DFT results

r2SCAN+D3(BJ) run on trigonal HfPt₂S₂Se₄ (P3m1), P replacing S (next to 3 Hf), 1 of 8 replaced finished: substitutional energy = 2.4 eV